Crystal & Space group & Theory & Result \\
\hline
Ba4PbBi2 & I-42d & DFT (r2SCAN) & highest magnetic moment on any atom 0.66 μB; saturation magnetization 0.00 T; magnitude of the spin polarization at the Fermi level 0.0 %; ferromagnetic stabilization energy relative to the lowest competing magnetic order -16 meV per magnetic atom \\
O6 Pb2 Tc1 Ti1 & Pc & DFT (r2SCAN) & highest magnetic moment on any atom 1.51 μB; saturation magnetization 0.00 T; ferromagnetic stabilization energy relative to the lowest competing magnetic order -284 meV per magnetic atom \\
Li2 Mn6 Na3 P6 & Cmm2 & DFT (r2SCAN) & highest magnetic moment on any atom 3.56 μB; saturation magnetization 0.00 T; magnitude of the spin polarization at the Fermi level 0.0 %; ferromagnetic stabilization energy relative to the lowest competing magnetic order -477 meV per magnetic atom \\
AuBe5-type ZrNi5 & F-43m & DFT-PBE & highest magnetic moment on any atom 0.28 μB; saturation magnetization 0.09 T; magnitude of the spin polarization at the Fermi level 28 %; ferromagnetic stabilization energy relative to the lowest competing magnetic order 5 meV per magnetic atom \\